## triclinic Ga$_{3}$W(NO$_{2}$)$_{4}$(NO$_{3}$)$_{16}$ (space group P1)
HSE06 results
calculated direct gap E$_{g}$^dir: 1.79 eV

## ZrVO4 (space group P2/c)
r²SCAN+U+rVV10 results
calculated direct gap E$_{g}$^dir: 1.41 eV

## Pb3TeSe2 (space group P-3m1)
HSE06 results
calculated direct gap E$_{g}$^dir: 0.90 eV

## tetragonal Zn$_{2}$SeS (space group P$\bar{4}$m2)
HSE06 results
calculated direct gap E$_{g}$^dir: 2.81 eV
calculated band gap with SOC: 2.71 eV